Computed values

We ran r²SCAN+U on Co4CaO8 (#12) and found that its AFM–PM transition temperature TN is 51 K, its mean-field critical temperature is 106 K, its asymptotic Curie temperature is -57 K, its bandwidth of spin-wave excitations is 64 meV, its largest spin-wave velocity is 21 km/s and its smallest spin wave velocity is 2.0 km/s.

We ran r²SCAN+U on CaMo2O4 (Cm) and found that its Mo–O nearest-neighbor distance is 2.10 angstrom and its Ca–O nearest-neighbor distance is 2.21 angstrom.

We ran HSE06 hybrid DFT on BaSe2F10 (#15) and found that its theoretical minimum direct band gap is 6.54 eV and its theoretical band gap including spin-orbit coupling is 6.40 eV.

We ran r2SCAN meta-GGA on Au3NiSc2 (#99) and found that its number of electrons in occupied 3d states per Sc atom is 1.9, its Sc 3d-band center vs. EF (occupied states) is -2.32 eV, its number of electrons in occupied 3d states per Ni atom is 9.0, its Ni 3d-band center vs. EF (occupied states) is -1.09 eV, its number of electrons in occupied 5d states per Au atom is 9.6 and its Au 5d-band center vs. EF (occupied states) is -4.87 eV.

When ZnAu2F12 (C2/c) is calculated with r2SCAN meta-GGA, the Zn-site Vzz is -1.81 ×10²¹ V/m², the quadrupole asymmetry parameter for zinc is 0.12, the Zn quadrupolar coupling constant CQ (absolute value) is 5.35 MHz and the max. NQR freq. (Zn) is 1.60 MHz.

When InZn5Y6 (#71) is calculated with r2SCAN meta-GGA, the elastic stiffness constant C11 is 124 GPa, the elastic stiffness constant C12 is 48.8 GPa, the elastic stiffness constant C13 is 21.2 GPa, the elastic stiffness constant C22 is 100 GPa, the elastic stiffness constant C23 is 47.5 GPa and the elastic stiffness constant C33 is 124 GPa.

We ran r2SCAN meta-GGA on Cu2BaSb2 (#129) and found that its elastic stiffness constant C11 is 91.8 GPa, its elastic stiffness constant C12 is 50.5 GPa, its elastic stiffness constant C13 is 47.2 GPa, its elastic stiffness constant C33 is 96.9 GPa, its elastic stiffness constant C44 is 32.5 GPa and its elastic stiffness constant C66 is 30.2 GPa.

We ran r²SCAN shifted to the HSE06 gap+SOC on Tl2CeU3O12 (R-3m) and found that its refractive index perpendicular to the c axis at 589 nm is 2.11 and its c-axis refractive index at 589 nm is 2.16.

We ran r2SCAN meta-GGA on Zr3ON (#148) and found that its Re(ε) at 633 nm is 0.47 and its ε2 at 633 nm is 16.

We ran r2SCAN meta-GGA on Zn2BaF6 (#162) and found that its Zn–F nearest-neighbor distance is 2.03 angstrom and its Ba–F nearest-neighbor distance is 2.62 angstrom.

When C3F4 (#60) is calculated with HSE06 hybrid DFT, the theoretical minimum direct band gap is 6.75 eV and the theoretical band gap including spin-orbit coupling is 6.65 eV.

We ran r2SCAN meta-GGA on Al2Sc6ON (#225) and found that its spectral position of the reflectivity minimum is 580 nm and its R at the reflectance dip is 52 %.